Calculated properties

RuMnO4 (Cmmm) by LDA (remark: doubtful) -> DOS within ~0.2 eV of EF 0.565 states/eV per atom, DOS spin polarization near EF 10.60 %, largest local magnetic moment (spin contribution) 2.366 μB
rutile TiO₂ by HSE06 -> computed smallest direct gap 3.383 eV; vs experiment: smallest direct gap 3.2 eV (rutile)
ZnCl₂ (P-3m1) by rev-vdW-DF2 (remark: without LO-TO splitting) -> highest optical phonon frequency at Γ 251 cm⁻¹
In₂GaAlO₆ (Cm), -2.4% biaxial strain in the (100) plane by SevenNet-l3i5 (machine-learned potential) -> V/N 12 Å^3/atom
MgCuAsBr (P4/mmm) by PBEsol+D3(BJ) -> DOS within ~0.2 eV of EF 0.601 states/eV per atom, mean Fermi speed 4.460 10⁵ m/s
KScTi2O6 (Amm2) by PBEsol (remark: doubtful) -> electron band mass 1.81 m_0
α-NaS, -2% uniaxial strain along [1-100] by PBE+D4 -> hole conductivity effective mass (directional harmonic mean) 1.053 m_0
Li2InSn (P63/mmc), at 2 GPa by PBEsol -> computed band gap 0.0 eV
Tl₃Al₃P₃SbAs₂ (P31m), at 2 GPa by PBEsol -> V/N 25 Å^3/atom
InGaO3 (R3c), +1.8% shear strain between [1-100] and [11-20] by PBEsol (remark: doubtful) -> hole conductivity effective mass (directional harmonic mean) 1.481 m_0
Sn2BiTaO6 (R-3) by PBEsol -> computed band gap 2.0 eV
Sc₂InAlO₆ (R3), at 6 GPa by PBEsol -> min. optical phonon freq. at Γ (imag. as negative) 172.0 cm⁻¹, ε∞ (isotropic average) 4.453, n∞ (orientational average) 2.110, birefringence (ne − no) -0.065